Relaxed structures from a DFT study of Si on C's site near the interface of Al2O3 on 4H-SiC(0001)

They can include metastable forms and reference structures, such as a clean host or a free molecule. Learned potentials proposed many of the starting structures, and made any amorphous part.

A periodic cell (Al100C149H8O162Si151, charge +1, net moment 1 μB), relaxed in HSE06:
570
Lattice="10.6706 11.0892 0 -11.5242 11.0892 0 0.2194 0.2714 24.2736" pbc="T T T"
C 5.579 9.621 0.149
C -3.36 11.874 0.126
C 7.741 11.877 0.121
C -7.256 15.491 0.142
C -0.781 3.072 0.227
C -3.794 3.735 0.217
C -4.621 6.643 0.229
C 3.419 7.502 0.238
C 0.425 8.197 0.207
C -5.52 9.611 0.185
C 2.566 10.479 0.221
C -1.212 14.163 0.223
C -4.222 14.822 0.212
C 3.846 15.516 0.182
C -5.045 17.729 0.194
C 0.008 19.283 0.208
C -2.833 19.995 0.205
C 0.052 0.082 0.281
C -7.676 7.504 0.279
C -2.43 8.9 0.256
C -8.517 10.464 0.271
C -0.387 11.173 0.285
C -6.36 12.585 0.315
C 4.737 12.598 0.318
C 2.204 2.32 0.365
C 1.283 5.223 0.366
C -1.646 5.967 0.432
C 1.775 13.419 0.363
C 0.853 16.314 0.366
C -2.074 17.057 0.429
Si 4.723 6.149 0.696
Si 6.916 8.397 0.71
Si -2.5 2.512 0.792
Si -6.366 6.179 0.77
Si -4.212 8.387 0.795
Si 3.889 9.22 0.826
Si 8.997 10.672 0.84
Si -5.049 11.337 0.805
Si 6.049 11.344 0.794
Si -2.929 13.598 0.792
Si -5.928 14.337 0.832
Si 5.171 14.35 0.847
Si 0.451 1.829 0.881
Si -3.374 5.437 0.906
Si 1.696 7.005 0.855
Si -7.185 9.196 0.904
Si -10.23 9.887 0.879
Si 0.86 9.892 0.87
Si -2.11 10.67 0.856
Si 0.019 12.921 0.88
Si -3.805 16.526 0.893
Si 1.271 18.091 0.868
Si 2.628 4.037 0.99
Si -1.193 7.689 0.99
Si -8.044 12.145 0.982
Si 3.048 12.153 0.969
Si 2.198 15.135 0.999
Si -1.614 18.779 0.976
Si -0.399 4.729 1.056
Si -0.828 15.818 1.053
C 4.72 6.173 2.614
C 6.951 8.445 2.613
C -2.504 2.513 2.727
C -6.368 6.215 2.708
C -4.197 8.426 2.716
C 3.853 9.232 2.69
C 9.024 10.661 2.745
C -5.064 11.37 2.725
C 6.034 11.376 2.726
C -2.935 13.602 2.726
C -5.931 14.338 2.743
C 0.486 1.794 2.777
C 2.613 4.01 2.841
C -3.37 5.461 2.792
C 1.75 6.962 2.774
C -1.22 7.698 2.846
C -7.214 9.193 2.779
C -10.188 9.916 2.773
C 0.902 9.924 2.767
C -2.086 10.66 2.756
C -8.059 12.133 2.827
C 3.03 12.147 2.817
C 0.052 12.889 2.776
C 5.168 14.35 2.754
C 2.179 15.11 2.846
C -3.804 16.553 2.79
C 1.318 18.048 2.775
C -1.645 18.789 2.836
C -0.382 4.733 2.888
C -0.817 15.823 2.886
Si 5.187 7.941 3.033
Si 7.318 10.154 3.346
Si -1.231 1.298 3.386
Si -2.106 4.227 3.432
Si -5.085 4.989 3.389
Si 3.045 5.744 3.395
Si -2.942 7.194 3.408
Si -5.917 7.937 3.358
Si -8.915 8.682 3.409
Si 2.178 8.695 3.39
Si -0.809 9.436 3.414
Si -3.789 10.148 3.377
Si -6.76 10.897 3.413
Si 4.326 10.913 3.395
Si -9.774 11.636 3.416
Si 1.316 11.645 3.412
Si -1.665 12.384 3.392
Si -4.639 13.097 3.362
Si 6.459 13.112 3.364
Si -7.618 13.861 3.43
Si 3.474 13.878 3.43
Si -2.536 15.313 3.431
Si -5.519 16.062 3.37
Si 2.615 16.842 3.414
Si -3.366 18.288 3.378
Si -1.226 20.523 3.409
Si 0.905 3.5 3.457
Si 0.058 6.472 3.46
Si 0.475 14.594 3.46
Si -0.368 17.558 3.454
Si 5.144 7.936 5.223
C -1.227 1.305 5.29
C 0.899 3.493 5.334
C -2.091 4.24 5.319
C -5.078 4.994 5.287
C 3.018 5.699 5.304
C 0.061 6.468 5.337
C -2.94 7.2 5.299
C -5.922 7.94 5.269
C -8.912 8.681 5.304
C 2.142 8.703 5.3
C -0.819 9.437 5.303
C -3.793 10.144 5.278
C 7.327 10.184 5.268
C -6.776 10.892 5.301
C 4.295 10.988 5.295
C -9.77 11.634 5.306
C 1.32 11.651 5.305
C -1.661 12.383 5.294
C -4.638 13.077 5.273
C 6.453 13.12 5.274
C -7.627 13.845 5.317
C 3.462 13.896 5.315
C 0.479 14.596 5.336
C -2.52 15.322 5.319
C -5.487 15.991 5.283
C 2.615 16.835 5.308
C -0.359 17.549 5.333
C -3.337 18.278 5.29
C -1.226 20.522 5.303
Si 0.48 1.774 5.94
Si 2.6 3.97 5.944
Si -0.38 4.737 5.946
Si -3.371 5.481 5.924
Si -6.347 6.226 5.925
Si -1.235 7.705 5.928
Si -4.221 8.428 5.918
Si -7.199 9.168 5.922
Si 0.868 9.934 5.936
Si -2.101 10.66 5.92
Si 9.045 10.684 5.925
Si -5.067 11.366 5.915
Si 6.021 11.41 5.918
Si -8.059 12.118 5.928
Si 3.015 12.192 5.929
Si 0.04 12.874 5.939
Si -2.95 13.596 5.928
Si 8.15 13.613 5.928
Si -5.904 14.289 5.924
Si 5.18 14.364 5.919
Si 2.184 15.115 5.94
Si -0.808 15.822 5.947
Si -3.797 16.547 5.93
Si 1.345 18.052 5.947
Si -1.614 18.79 5.934
Si 0.488 21.001 5.934
Si 4.722 5.965 6.044
Si 1.764 6.961 5.951
Si 7.149 8.515 6.048
Si 3.733 9.381 6.04
C 0.48 1.773 7.821
C 2.615 3.993 7.831
C -0.377 4.736 7.827
C -3.36 5.486 7.804
C 1.763 6.951 7.832
C -1.232 7.708 7.804
C -4.225 8.432 7.805
C -7.208 9.171 7.817
C 0.902 9.913 7.822
C -2.096 10.66 7.804
C 9.009 10.66 7.808
C -5.079 11.376 7.801
C 6.017 11.389 7.801
C -8.061 12.127 7.812
C 3.028 12.147 7.816
C 0.049 12.869 7.823
C -2.956 13.605 7.817
C 8.146 13.607 7.815
C -5.915 14.343 7.816
C 5.185 14.361 7.806
C 2.186 15.099 7.824
C -0.809 15.826 7.828
C -3.791 16.572 7.809
C 4.323 17.313 7.813
C 1.334 18.039 7.829
C -1.657 18.796 7.809
C 0.482 20.992 7.817
C 4.74 6.179 7.891
C 6.891 8.442 7.869
C 3.858 9.211 7.893
Si -0.814 3.003 8.439
Si -1.658 5.988 8.445
Si -2.522 8.932 8.44
Si -0.385 11.138 8.442
Si -3.389 11.875 8.444
Si 7.714 11.885 8.446
Si -6.348 12.614 8.433
Si 4.744 12.639 8.43
Si -1.246 14.091 8.44
Si 3.9 15.589 8.441
Si -0.794 22.224 8.443
Si 1.33 5.221 8.467
Si -4.637 6.708 8.455
Si 3.455 7.449 8.476
Si 0.471 8.182 8.457
Si -5.501 9.655 8.461
Si 5.59 9.683 8.485
Si -8.484 10.408 8.457
Si 2.581 10.445 8.504
Si -9.334 13.356 8.457
Si 1.758 13.378 8.456
Si -4.214 14.857 8.465
Si 6.886 14.87 8.457
Si -7.204 15.545 8.494
Si 0.902 16.316 8.465
Si -2.083 17.072 8.451
Si -5.06 17.78 8.482
Si 3.041 18.538 8.457
Si 0.056 19.266 8.459
Si -2.911 20.032 8.486
C -0.827 2.987 10.315
C -1.641 6.005 10.314
C -4.632 6.704 10.336
C 0.482 8.168 10.348
C -2.527 8.94 10.315
C 8.582 8.943 10.343
C -0.376 11.121 10.322
C -3.412 11.872 10.337
C 7.69 11.874 10.338
C -6.349 12.635 10.302
C 4.747 12.645 10.3
C -1.259 14.078 10.317
C 3.902 15.58 10.333
C -2.07 17.094 10.319
C 0.057 19.253 10.348
C -0.796 22.207 10.321
C 1.329 5.206 10.371
C 3.454 7.447 10.367
C -5.514 9.65 10.363
C 5.585 9.659 10.378
C -8.489 10.423 10.359
C 2.595 10.442 10.392
C -9.328 13.366 10.363
C 1.767 13.378 10.363
C -4.206 14.889 10.378
C 6.897 14.891 10.369
C -7.2 15.561 10.371
C 0.898 16.298 10.368
C -5.06 17.794 10.356
C 3.028 18.532 10.351
Si 0.471 1.763 10.904
Si -0.413 4.728 10.941
Si -2.105 10.658 10.91
Si 9 10.666 10.92
Si 0.042 12.855 10.905
Si -2.973 13.592 10.905
Si 8.127 13.598 10.901
Si -5.901 14.345 10.94
Si 5.198 14.361 10.921
Si -0.839 15.815 10.944
Si 4.338 17.311 10.943
Si 2.618 3.997 10.968
Si -3.311 5.547 11.034
Si 4.759 6.216 10.96
Si 1.748 6.923 10.977
Si -1.244 7.726 10.962
Si -4.224 8.42 10.995
Si 6.874 8.424 11.012
Si -7.221 9.164 10.96
Si 3.871 9.174 10.972
Si 0.894 9.886 10.969
Si -5.124 11.376 10.982
Si 5.974 11.391 10.988
Si -8.036 12.152 10.965
Si 3.058 12.171 10.977
Si 2.2 15.1 10.951
Si -3.738 16.632 11.046
Si 1.328 18.01 10.971
Si -1.66 18.81 10.976
Si 0.481 20.97 10.957
H 0.493 1.718 12.378
H 4.733 6.196 12.45
H 0.069 12.808 12.378
H 4.311 17.284 12.433
O -0.526 4.662 12.522
O -2.026 10.739 12.541
O 9.076 10.746 12.548
O -0.956 15.75 12.524
O 2.77 4.012 12.645
O 1.83 6.878 12.636
O -1.354 7.902 12.612
O -4.188 8.286 12.591
O 6.913 8.291 12.606
O -7.348 9.255 12.609
O 3.756 9.267 12.619
O 0.873 9.677 12.608
O -5.353 11.421 12.608
O 5.745 11.44 12.614
O -7.89 12.245 12.639
O 3.211 12.267 12.649
O -3.092 13.533 12.564
O 8.009 13.536 12.56
O -5.909 14.275 12.607
O 5.195 14.292 12.591
O 2.363 15.118 12.629
O 1.408 17.966 12.63
O -1.771 18.987 12.623
O 0.458 20.769 12.597
O -3.1 5.717 12.659
O -3.525 16.808 12.668
Al -6.852 10.825 13.478
Al 4.24 10.839 13.483
Al -2.988 7.43 13.555
Al -7.507 13.991 13.57
Al 3.614 14.017 13.557
Al -3.406 18.522 13.562
Al -1.732 4.103 13.668
Al 1.998 8.485 13.689
Al -0.936 9.434 13.693
Al -2.158 15.183 13.671
Al 1.583 19.579 13.677
Al -1.351 20.528 13.698
Al -1.962 12.13 13.754
Al 9.143 12.137 13.759
Al -4.615 13.458 13.765
Al 6.486 13.462 13.757
Al 2.551 5.418 13.946
Al 2.128 16.513 13.936
O -0.765 2.619 14.136
O -1.194 13.7 14.133
O -0.627 11.114 14.415
O 10.487 11.124 14.409
O -3.349 3.779 14.586
O -2.403 8.906 14.615
O -8.379 10.145 14.595
O 2.71 10.14 14.604
O -3.569 12.119 14.603
O 7.534 12.124 14.603
O -6.382 13.042 14.642
O 4.726 13.064 14.64
O -3.777 14.865 14.591
O -2.822 20.003 14.616
O 3.933 4.394 14.735
O 2.868 7.083 14.731
O 3.513 15.493 14.728
O 2.449 18.176 14.724
O 0.47 8.772 14.786
O 0.051 19.861 14.777
Al 1.081 11.044 14.885
Al -10 11.057 14.88
O -9.492 12.772 14.88
O 1.588 12.754 14.897
O 1.264 4.552 14.966
O 0.842 15.635 14.957
Al 0.708 2.803 15.062
O -1.325 5.223 15.055
O -5.95 10.468 15.138
O 5.134 10.496 15.147
Al 0.277 13.886 15.063
O -1.749 16.303 15.057
O -3.466 6.821 15.238
O -3.882 17.913 15.24
Al -3.138 5.142 15.725
Al -3.56 16.232 15.726
Al -4.416 11.182 15.779
Al 6.683 11.194 15.78
Al 0.141 5.491 15.987
Al -0.279 16.576 15.98
Al -7.278 9.619 16.066
Al 3.812 9.625 16.073
Al -2.949 8.383 16.22
Al -6.783 12.467 16.25
Al 4.317 12.467 16.241
Al -3.37 19.48 16.22
Al -7.083 15.483 16.422
Al 4.019 15.484 16.416
Al 2.837 7.168 16.488
Al 2.415 18.255 16.482
O -0.137 2.394 16.637
O 0.973 6.893 16.63
Al 0.371 8.62 16.613
O -10.511 10.683 16.62
O 0.574 10.676 16.63
O -0.577 13.486 16.638
O 0.551 17.979 16.622
Al -0.049 19.708 16.604
O -6.57 8.011 16.825
O 4.524 8.014 16.819
O -8.788 8.886 16.842
O -5.296 15.468 16.759
O 5.805 15.469 16.757
O 2.306 8.888 16.86
O -3.732 10.016 16.896
O 7.365 10.021 16.889
O -5.124 12.471 16.894
O 5.974 12.476 16.896
O -7.628 11.123 17.024
O 3.464 11.13 17.035
O -7.472 13.864 17.14
O 3.624 13.865 17.13
O -1.397 8.456 17.156
O -1.817 19.551 17.152
O -2.208 5.071 17.319
O 3.252 5.539 17.267
O -2.636 16.168 17.322
O 2.828 16.627 17.261
Al 0.237 0.951 17.568
O 0.346 4.706 17.64
Al -0.203 12.041 17.565
O -0.079 15.795 17.635
O -3.808 7.449 17.713
Al -4.678 14.038 17.691
Al 6.424 14.041 17.695
O -4.235 18.547 17.708
Al -1.059 3.571 17.753
Al -1.492 14.667 17.752
Al -9.177 10.442 17.856
Al 1.91 10.452 17.863
O -2.999 13.723 18.087
O 8.104 13.72 18.089
Al -5.469 7.785 18.201
Al 5.626 7.787 18.196
Al 1.879 5.169 18.414
Al -2.458 6.481 18.361
O -9.677 12.187 18.382
O 1.408 12.199 18.378
Al 1.453 16.262 18.407
Al -2.879 17.586 18.357
O -1.448 11.233 18.544
O 9.655 11.227 18.534
O 0.574 9.062 18.623
Al -8.245 13.201 18.581
Al 2.846 13.206 18.568
O 0.16 20.157 18.614
Al -3.969 10.315 18.682
Al 7.122 10.318 18.674
O -5.547 9.482 18.89
O 5.54 9.491 18.875
Al -1.203 9.066 18.978
Al -1.621 20.18 18.973
O -0.462 2.612 19.231
O 2.376 3.556 19.204
O -0.902 13.717 19.236
O 1.948 14.649 19.199
O -8.395 9.987 19.345
O -1.283 7.241 19.427
O 2.677 10.017 19.366
Al 8.723 12.549 19.395
Al -2.381 12.557 19.398
O -5.36 14.55 19.358
O 5.737 14.553 19.36
O -1.702 18.343 19.423
O -5.738 6.462 19.515
O 5.361 6.458 19.503
O 6.944 11.903 19.549
O -6.922 12.273 19.476
O 4.168 12.285 19.478
O -2.904 9.309 19.618
O 8.187 9.307 19.602
O -4.157 11.904 19.551
O 1.689 6.432 19.685
Al -6.787 10.465 19.673
Al 4.3 10.474 19.658
O 1.27 17.523 19.68
O -2.967 5.514 19.767
Al 1.778 8.411 19.826
O -3.39 16.618 19.763
Al 1.354 19.509 19.834
Al -4.624 5.119 19.945
Al -5.045 16.208 19.933
Al 1.011 2.836 20.114
Al 0.578 13.933 20.106
Al -5.604 13.134 20.448
Al 5.488 13.142 20.451
O -7.725 8.121 20.618
O 3.393 8.134 20.57
Al -1.677 6.288 20.927
Al -2.091 17.388 20.919
O -1.309 20.806 20.922
Al 4.421 6.888 21.042
O -0.888 9.7 20.974
O -10.007 12.454 21.041
O 1.074 12.467 21.044
Al -6.67 6.887 21.057
O 0.676 4.174 21.197
O -1.919 12.251 21.201
O 9.189 12.252 21.202
O 0.252 15.269 21.194
Al 1.496 5.809 21.426
Al -2.582 9.189 21.416
Al 8.534 9.196 21.39
O -6.589 10.319 21.438
O 4.514 10.328 21.423
Al 1.082 16.897 21.422
O 1.368 9.047 21.515
Al -0.384 11.362 21.496
Al 10.728 11.355 21.492
O 0.942 20.182 21.522
O 3.416 5.47 21.597
O -7.114 13.631 21.601
O 3.989 13.651 21.607
O 2.995 16.56 21.608
O -0.088 6.829 21.741
O -2.822 7.4 21.716
O -0.495 17.931 21.732
O -3.231 18.503 21.715
O -4.655 5.145 21.784
O 5.726 7.871 21.839
O -4.326 13.429 21.792
O 6.771 13.427 21.792
O -5.073 16.235 21.77
O -5.375 7.871 21.861
O -1.858 4.69 22.02
Al -8.068 9.322 22.043
Al 3.025 9.334 22.006
O -3.834 10.357 21.974
O 7.28 10.355 21.963
O -2.279 15.79 22.017
Al -8.547 12.518 22.13
Al 2.546 12.549 22.112
Al -3.274 12.031 22.381
Al 7.829 12.033 22.373
Al -3.446 3.955 22.522
Al -0.016 8.519 22.523
Al -5.35 9.59 22.491
Al 5.756 9.593 22.456
Al -3.868 15.047 22.515
Al -4.633 17.87 22.541
Al -0.417 19.602 22.528
Al -4.215 6.782 22.573
Al -7.599 15.136 22.596
Al 3.515 15.156 22.62
Al -0.263 4.214 22.738
Al -0.686 15.306 22.735
O -8.335 10.952 23.047
O 2.728 10.973 23.003
O -7.57 8.053 23.144
O 3.518 8.055 23.102
O -1.744 9.138 23.134
O -0.062 11.445 23.148
O -11.121 11.462 23.143
O -2.121 20.258 23.097
O 2.599 2.8 23.184
O 1.226 5.256 23.228
O 2.177 13.911 23.185
O 0.795 16.353 23.228
H -6.169 12.848 23.495
H 4.934 12.868 23.497
H -1.373 6.286 23.618
H -1.805 17.371 23.614
